DFT results

With BEEF-vdW, we obtain for Zr₃RhPd₂Al₃ (101̄0) [P6̄2m] (t_film = 6.2 Å) (remark: doubtful) a density of states within about 0.2 eV of the Fermi level of 1.118 states/eV per atom.
Calculations on the (100) surface of B19 TiAu [Pmma] (18.4 Å film) with DFT-r2SCAN yield a work function of 4.25 eV.
Calculations on Fe_Ni (8-fold site) in Ti₃Ni₄ [R3̄] (substitution level 1/16) with SOGGA11 (remark: doubtful: it includes the strain energy of another functional's geometry) yield a substitution energy of 0.08 eV.
Calculations on Tl₃GaS₄ [I422] with DFT-r2SCAN yield a volume of 25.5 Å³ per atom.
Calculations on Ga₂B₃P₅ [Cm] with DFT (LDA) yield an onset of strong absorption (10 per μm) of 2.858 eV, a reflectance at 589 nm of 33.65 %, a refractive index at 589 nm of 3.760, an extinction coefficient at 589 nm of 0.091, a refractive index at 193 nm of 1.786 and an extinction coefficient at 193 nm of 3.323.
Calculations on Mg₂PdBi [P4/mmm] with DFT (LDA) (remark: doubtful: it includes the strain energy of another functional's geometry) yield an energy of formation of -0.41 eV per atom.
With TM, we obtain for V_K⁰ in K₂NaI₃ [Immm] (vs. pure elements, 30 atoms/cell) (remark: doubtful: it includes the strain energy of another functional's geometry) a defect formation energy of 4.31 eV.
Calculations on V_C⁰ (site 1 of 3) in Ge₈Si₅C₃ [Cm] (48-atom simulation cell) with DFT-PBEsol yield a density of states within about 0.4 eV of the Fermi level of 0.206 states/eV per atom.